Simulation summary

At the r²SCAN+rVV10 level, the reaction Hf(N2H4)2* + 4 F* → Hf vacancy + HfF4(N2H4)2(g) at a top Hf atom (originally bonded to 6 F; already out on the surface, 6.3 Å from its lattice site) on fluorinated monoclinic HfO2(-111), with 18.3 F per nm² (in a rebuilt form of the surface, 1.31 nm² cell) (remark: not checked against measurements; the surface has many rebuilt forms, and lower ones may exist; the surface is metastable, as it has a lower form) shows an energy change on desorption of the etch product of 3.75 eV.
According to rev-vdW-DF2//r²SCAN+rVV10, the reaction Ga(C2H5)3* → Ga vacancy + Ga(C2H5)3(g) at a top Ga atom (originally bonded to 6 F) on GaF3(01-12) at its sixfold site (2.01 nm² cell) (remark: not checked against measurements; a state may be metastable) has an energy change on desorption of the etch product of 2.72 eV.
At the HSE06-D3(BJ)//r²SCAN+rVV10 level, the reaction YCl3(py)2* + 3 H* (on O) → Y vacancy holding 3 H + YCl3(py)2(g) (py = pyridine) at a top Y atom (originally bonded to 5 O) on clean (111) surface of bixbyite Y2O3 (1.94 nm² supercell) (remark: not checked against measurements; a state may be metastable) shows an energy change on desorption of the etch product of 6.17 eV.
At the r²SCAN+rVV10 level, the reaction Cu(CH3CN)* + Cl* → Cu vacancy + CuCl(CH3CN)(g) at a top Cu atom (originally bonded to 3 Cl) on (110) CuCl surface (1.60 nm² supercell) (remark: not checked against measurements; the whole slab distorted, so it may not be the real surface) shows an energy change on desorption of the etch product of 1.83 eV.